First-principles data

barium silver hafnium selenide BaAg₂HfSe₄ (I222), (001) slab, 12.8-Å-thick slab | sX-LDA | electron affinity χ 3.9 eV
HfGeO4 (I41/amd) | GW (G₀W₀@r2SCAN) | calculated largest energy gap near the Fermi level 6.631 eV | calculated energy gap between occupied and unoccupied states 6.631 eV
RhMn3Te8 (R-3m), sheet, 1 layer | HSE06 | D(E) averaged from about 0.2 eV below to about 0.2 eV above EF 0.243 states/eV per atom | maximum spin magnetic moment on a single atom 3.879 μ_B
MnP-type WP (Pnma), (110) surface, 7.0 Å film | HSE06 | work function φ 4.7 eV
intermetallic Ta₃Mo₅ (I4/mmm) | GGA-PBEsol | stiffness matrix element C33 446.0 GPa | stiffness matrix element C44 93.93 GPa | Poisson's ratio (Voigt–Reuss–Hill average) 0.314 | speed of sound (longitudinal, polycrystalline) 5.513 km/s | S-wave velocity of the polycrystalline material 2.873 km/s | θD from the mean sound velocity 379.3 K
(001) PoSe₃ surface (Im3̄m), 17.6-Å-thick slab | HSE12s (remark: doubtful) | work function φ 5.5 eV
(112̄0) AlZnPS surface (R3m), 9.6-Å-thick slab | GGA-PBEsol | ionization energy 5.9 eV
UB₂C (Pmma), neutral boron-on-carbon antisite defect, 32-atom supercell, elemental reference states | PET-OMat-S (machine-learned potential) | ΔEf 1.1 eV
wurtzite silicon carbide, tin on the silicon site, sublattice concentration 1/24 | r²SCAN | photon energy at which the absorption coefficient reaches 10 μm⁻¹ 5.205 eV | reflectance (589 nm) 20.71 % | refractive index at 589 nm 2.670 | optical constant k at λ = 589 nm 0.000 | refractive index at 193 nm 4.283 | optical constant k at λ = 193 nm 1.528
Ca4Zn3In (I4/mmm), (100) surface, 7.8 Å film | N12 (remark: doubtful: it includes the strain energy of another functional's geometry) | surface energy per unit area 0.8 J m⁻²
ordered Hf₀.₇₅Ti₀.₂₅S₁.₂₅Se₀.₇₅ (Cm), 2D slab, 1 ML | LDA | ionization energy 6.1 eV
strontium iron oxide Sr₂FeO₃ (Immm), (010) slab, 7.6-Å-thick slab | r2SCAN+rVV10 | calculated E_gap 0.4 eV
intermetallic Nb₄Mo₃Ru₂ (P3̄m1) | PET-OMat-S (machine-learned potential) (remark: without LO-TO splitting) | highest-frequency Γ mode without LO–TO splitting 226 cm^-1
Cd4Zn4SSe7 (Pm), Tl substituting for Cd (site 4 of 4), 1 in 8 | r²SCAN | lattice parameter a 6.779 Å | cell length b 4.123 Å | unit-cell edge length c 14.65 Å | mean dopant–neighbour distance over the 4 closest atoms 2.816 Å | change in cell volume per atom 1.500 %
ordered Mg₂Zr₀.₅Ti₀.₅O₄ (P1̄) | r²SCAN | calculated E_gap 3.4 eV
AuAg5 (P-62m), (10-10) surface, 8.6 Å film | GGA-PBEsol | work function φ 4.3 eV
intermetallic Sc₆ZnBi₂ (P6̄2m) | BEEF-vdW | D(E) averaged from about 0.2 eV below to about 0.2 eV above EF 1.498 states/eV per atom
Pb6S5Se (Pmmm), As substituting for S (site 3 of 3), 1 in 10 | r²SCAN | energy of substitution 1.8 eV
Au4Al (I4/m), (001) surface, 9.5 Å film | r²SCAN | work function φ 4.5 eV
(001) Sb₅Se₈ surface (F4̄3m), 17.5-Å-thick slab | r2SCAN+D4+SOC (remark: doubtful: it includes the strain energy of another functional's geometry) | surface energy per unit area 0.2 J m⁻²
scandium tin oxide Sc₇SnO₁₂ (P1), near configuration | LDA (remark: doubtful: it includes the strain energy of another functional's geometry) | E(pair) − E(isolated defects) -1.008 eV
hafnium iridium boride Hf₃Ir₅B₂ (P4/mbm), palladium on the iridium site (12-fold site), dopant: Pd, 10% | r²SCAN | D(E) averaged from about 0.4 eV below to about 0.4 eV above EF 0.345 states/eV per atom
intermetallic Co₄Cu₃Ag₃Al₄ (P1̄) | r²SCAN | average distance from Cu to its 12 nearest neighbors 2.693 Å
(101̄0) intermetallic SrAu₂Cu surface (R3̄m), 7.7-Å-thick slab | r²SCAN (remark: doubtful) | D(E) averaged from about 0.2 eV below to about 0.2 eV above EF 0.292 states/eV per atom